Simulation summary

At the r²SCAN level, an O atom (neighbours Zn at 2.05 Å (which has 4 O), In at 2.14 Å (5 O), In at 2.17 Å (6 O), In at 2.43 Å (5 O); 2.58 Å from the defect) at an O vacancy (charge +1; the missing O was bonded to 1 In, 1 Ga and 1 Zn; nearest metals In at 1.9 Å, Zn at 2.1 Å, Ga at 2.3 Å, In at 3.0 Å and In at 3.4 Å) in InGaZnO4 with an amorphous structure (remark: a learned potential made the glass; it may ionize in a larger cell; this form is never the stable one in HSE06) shows a net s spin on the atom (in its PAW sphere) of 0.006 electrons and a net p spin on the atom (in its PAW sphere) of 0.047 electrons.